Simulation summary

[PET-OMAD-S (machine-learned potential)] pyrite-type PdSe2 (remark: doubtful: it includes the strain energy of another functional's geometry): energy relative to the octahedral (1T) structure = 22.79 meV/atom
[LDA (VWN)] TiS2 (Pa-3) (remark: doubtful: it includes the strain energy of another functional's geometry): energy relative to the octahedral (1T) structure = 287.9 meV/atom
[HSE06+D3(BJ)] TiSe2 (P6_3/mmc) (remark: doubtful: it includes the strain energy of another functional's geometry): energy relative to the octahedral (1T) structure = 129.9 meV/atom
[AM05+SOC] 2H-VTe2 (remark: doubtful: it includes the strain energy of another functional's geometry): energy relative to the octahedral (1T) structure = -15.60 meV/atom
[LDA] CrS2 (I-42d) (remark: doubtful: it includes the strain energy of another functional's geometry): energy relative to the octahedral (1T) structure = 277.0 meV/atom
[LDA] PtTe2 (Pnma) (remark: doubtful: it includes the strain energy of another functional's geometry): energy relative to the octahedral (1T) structure = 58.39 meV/atom